First-principles data

| crystal | case | method | remark | result |
|---|---|---|---|---|
| additional N atom in a-W4N | mean of the supercells, without zero-point correction | RPBE on rescaled r2SCAN geometries | not checked against measurements; the glass itself settled at a saddle, which makes this unsure; exchange with the host's own atoms wasn't searched, and may be easier; for H in metallic glasses such barriers are mostly above the measured ones; a learned potential made the glass | permeation activation energy (per atom, referenced to gas-phase N2) 1.13 eV |
| additional H atom in a-Ti47N33O20 | in one cell, at the highest saddle of the easiest endless path, with nearby atoms O 1.24, N 1.37, Ti 2.08, Ti 2.33 Å away, without zero-point energy | PBEsol on rescaled r2SCAN geometries | not checked against measurements; for H in metallic glasses such barriers are mostly above the measured ones; a learned potential made the glass | permeation activation energy (per atom, referenced to gas-phase H2) 0.85 eV; diffusion barrier 1.38 eV |
| an extra F atom in amorphous Ti47N33O20 | mean over cells, without zero-point energy | PBEsol on rescaled r2SCAN geometries | not checked against measurements; the glass itself settled at a saddle, which makes this unsure; a cell of the glass isn't fully settled; the settled glass's own saddles weren't calculated, which makes the barrier unsure; for H in metallic glasses such barriers are mostly above the measured ones; a learned potential made the glass | permeation activation energy (per atom, referenced to gas-phase F2) -1.98 eV |
| additional O atom in a-VN | begun with parallel moments, mean over cells, without zero-point energy | RPBE on rescaled PBEsol geometries | not checked against measurements; leaves out a cell with no converged saddle; for H in metallic glasses such barriers are mostly above the measured ones; a learned potential made the glass | per-atom permeation barrier with respect to gaseous triplet O2 -0.31 eV |